{"compound": "OH-terminated m-HfO2(-111) (terminal OH: 2.3 nm⁻², bridging OH: 2.3 nm⁻²)", "system": "surface O atom (bonded to 2 Hf, and to Zr of the adsorbate; 0.7 Å below the adsorbate-free surface's top heavy atom) beside the adsorbed product of the step O-H* + O-Zr(C5H5)(NMe2)2* → (O)2Zr(C5H5)(NMe2)* + HNMe2 (earlier: ZrCp(NMe2)3 binds at O-H and loses NMe2 as HNMe2), surface coverage 0.76 nm⁻²", "method": "HSE06 ΔSCF on r2SCAN+rVV10 geometries", "remark": "its lab check passed, but had no case like this; the product may have lower forms", "core-level O 1s binding energy (from the vacuum level of the adsorbate-free surface, calibrated to one measured line) [eV]": 534.71, "core-level O 1s binding-energy shift (relative to the substrate's own line) [eV]": -0.48}
{"compound": "Si2Cl6(ads) → SiCl2SiCl3(ads) + Cl(ads) on CoSi2(111) (Si termination, Co precoverage 5.4 nm⁻²)", "system": "lateral cell area: 1.12 nm²", "method": "rev-vdW-DF2", "remark": "this method missed its lab check on clean surfaces' barriers; the saddle is mainly another motion than the bond's breaking", "activation barrier from the adsorbed reactant [eV]": 0.05, "energy of the transition state relative to the gas-phase reactant [eV]": -1.11}
{"compound": "Sc substituting for one Ni atom at a depth of 1.4 Å in Al-terminated NiAl(100)", "method": "BEEF-vdW on rescaled rev-vdW-DF2 geometries", "remark": "the same calculation in rev-vdW-DF2 missed its lab check on pure metals; metastable, as a structure with a displaced host atom lies lower", "segregation energy (from the like site 4.3 Å deep, negative if this site is favored) [eV]": -0.79}
{"compound": "silanol-terminated SiO2 (α-cristobalite, (101) face) with 4.9 single ≡Si–OH sites per nm²", "system": "C atom (bonded to 3 H and Al; one of 4 alike) of intact adsorbed [AlMe2Cl]2, surface coverage 0.61 nm⁻²", "method": "PBEsol ΔSCF on r2SCAN+rVV10 geometries", "remark": "not checked against measurements; partly dissociated, with a bond stretched by over 18%", "core-level C 1s binding-energy shift (relative to C bonded to 3 H and Al in gaseous [AlMe2Cl]2) [eV]": -0.69}
{"compound": "HfO2 in the orthorhombic Pbcn structure with 3.12% Be on the cation sublattice and 1.56% charge-compensating vacancies on the O sublattice", "system": "on a (001) polar-phase template at -2% epitaxial strain, in its own energetically favored orientation, one Hf31BeO63 quasirandom configuration", "method": "r2SCAN+rVV10", "effective coordination number of Be": 3.0, "mean bond length of Be [Å]": 1.567, "effective coordination number of Hf": 5.7, "mean bond length of Hf [Å]": 2.072, "effective coordination number of O": 2.8, "mean bond length of O [Å]": 2.049}
{"compound": "HfSiO4", "space_group": "I41/amd", "system": "Al on Si's site next to a vacancy of O, charge 0, spin 1/2, about Cs symmetry, nucleus: O with 1 Si at 1.65 Å and 2 Hf at 2.15 to 2.24 Å, 3.85 Å from the atom with the most spin", "method": "PBEsol on HSE06 geometries", "remark": "the sign means little, as η is near 1", "quadrupole coupling eQVzz/h of ¹⁷O [MHz]": 3.23}
{"compound": "the gas-phase insertion VCl4 + SiCl2 → V(SiCl3)Cl3", "method": "r2SCAN-D4//ωB97X-D3(BJ)", "remark": "the same calculation in ωB97M-V missed its lab check on transition metals' reaction enthalpies", "reaction enthalpy at 298 K [kJ/mol]": -125.2}
{"compound": "F-43m AlP containing 3.8×10²⁰ cm⁻³ of Te_P defects (1.56% of P sites)", "system": "ordered array of charge-neutral dopants, undoped r2SCAN cell parameters, dopant point group -43m", "method": "r2SCAN", "remark": "not checked against measurements", "mean nearest-neighbor distance of Te [Å]": 2.653, "displacement of Te from the lattice site [Å]": 0.00, "mean nearest-neighbor distance of the replaced atom in the undoped host [Å]": 2.372}
{"compound": "anatase TiO2", "space_group": "I41/amd", "system": "Y on Ti's site next to Y on Ti's site, charge -1, spin 1/2, about C1 symmetry, nucleus: O with 3 Ti at 1.91 to 1.99 Å, 2.6 Å from the atom with the most spin", "method": "PBEsol on HSE06 geometries", "isotropic ¹⁷O hyperfine coupling a [MHz]": -10.4, "axial ¹⁷O hyperfine coupling b (A∥ = a + 2b) [MHz]": -12.2, "net spin on the atom (in its Voronoi cell) [electrons]": 0.077}
{"compound": "(111)-oriented Si with 100% of its top-layer atoms carrying one OH apiece", "system": "etch step (*Si)3Si(OH) + HCl(g) → (*Si)2SiCl(OH) + *SiH (HCl breaking the Si-Si back bond), 1.15 nm² slab model", "method": "rev-vdW-DF2//r2SCAN+rVV10", "remark": "r2SCAN+rVV10 missed its lab check on barriers; a higher saddle may lie on the way; a lower path may exist; the saddle covers only a later part of the step", "activation barrier (from the adsorbed state) [eV]": 1.39, "transition-state energy (relative to the separated reactants) [eV]": 0.83}
{"compound": "SiH2CH3 adsorbed on Si-terminated MnP-type RhSi(011) (axes b < a < c) precovered with 20.2 Rh per nm²", "system": "1.58 nm² cell", "method": "rev-vdW-DF2", "shortest bond from adsorbate Si to surface Rh [Å]": 2.30, "shortest bond from adsorbate H to surface Rh [Å]": 1.65, "C-H bond length within the adsorbate [Å]": 1.10, "C-Si bond length within the adsorbate [Å]": 1.87, "longest Si-H bond length within the adsorbate [Å]": 1.85}
{"compound": "β-ZrF4(-111)", "system": "ligand transfer F* + BBr3 → Br* + BFBr2, which hands Br to a top Zr atom (originally bonded to 6 F), 1.80 nm² cell", "method": "ωB97M-V//r2SCAN+rVV10", "remark": "not checked against measurements", "adsorption energy before reaction (negative if bound) [eV]": -0.58, "reaction energy (from the separated reactants to the separated products) [eV]": -0.40, "reaction energy (from the separated reactants to the adsorbed products, before desorption) [eV]": -0.91, "desorption energy of the gaseous product [eV]": 0.50}